FeNNb [P4/nmm, tetragonal]; r²SCAN; plasma frequency 4.85 eV; rms Fermi velocity 6.11 ×10⁵ m/s; resistivity times mean free path 13.7 ×10⁻¹⁶ Ω m²; lowest plasma frequency 2.41 eV; highest plasma frequency 5.68 eV; resistivity times mean free path along best axis 10.3 ×10⁻¹⁶ Ω m²
FeNiPt [Cm, monoclinic]; r²SCAN; theoretical band gap 0.0 eV
Se₅Y₆ [C2/m, monoclinic]; r2SCAN+rVV10; nearest neighbours (Y–Se) 2.84 Å
Cu₅NiZn₄ [P4/mmm, tetragonal]; r²SCAN; mean Bader basin volume (Ni) 11.6 Å³; mean Bader basin volume (Cu) 12.3 Å³; mean Bader basin volume (Zn) 12.0 Å³
AlNi₁₂Sb₃ [P4/mmm, tetragonal]; r²SCAN; mean Bader basin volume (Ni) 11.8 Å³; mean Bader basin volume (Al) 5.5 Å³; mean Bader basin volume (Sb) 16.0 Å³
NbNi2Rh6 [C2/m]; r²SCAN; formation energy -0.2 eV per atom
KTiVBr6 [C2/c]; r2SCAN+U+rVV10; electrons per atom (filled shells, Br 4p) 5.5; band centre from the valence band top (filled shells, Br 4p) -2.99 eV
Sc4MgIr2Cu [R-3m]; r²SCAN; states at the Fermi level per eV per atom of its element (Sc 3d) 0.62; states at the Fermi level per eV per atom of its element (Ir 5d) 0.35; states at the Fermi level per eV per atom of its element (Cu 3d) 0.18
Mn₃N₉Sr₈ [P2₁/c, monoclinic]; r²SCAN; mean Bader charge (Sr) 1.45 e; mean Bader charge (Mn) 0.89 e; mean Bader charge (N) -1.59 e
Be₆Rh₅Zn [Immm, orthorhombic]; r²SCAN; mean Bader basin volume (Rh) 20.3 Å³; mean Bader basin volume (Be) 2.2 Å³; mean Bader basin volume (Zn) 12.2 Å³
AuCu₄Ga₂ [Immm, orthorhombic]; r²SCAN; bulk modulus 131 GPa
FrI₂K [R3̄m, rhombohedral]; HSE06; theoretical band gap 4.7 eV
NiPtRuU [Pmmm, orthorhombic], 99Ru Mössbauer resonance; r²SCAN; isomer shift against Ru metal (Ru) -0.21 mm/s; quadrupole coupling (Ru) -0.78 mm/s; field gradient Vzz (Ru) -10.0 ×10²¹ V/m²; field gradient's asymmetry (Ru) 0.33
Co₃CuS₈Sn₂ [Imm2, orthorhombic]; r²SCAN; resistivity times mean free path along worst axis 676 ×10⁻¹⁶ Ω m²; spin polarisation of current -100 %
Br₆IrSb [C2, monoclinic]; r2SCAN+rVV10; field gradient Vzz (Sb) 5.64 ×10²¹ V/m²; field gradient's asymmetry (Sb) 0.10; quadrupole coupling size (Sb) 74.1 MHz; highest NQR line (Sb) 22.2 MHz
BrCdHS [P6₃mc, hexagonal]; r2SCAN+rVV10; mean electron effective mass 0.28 electron masses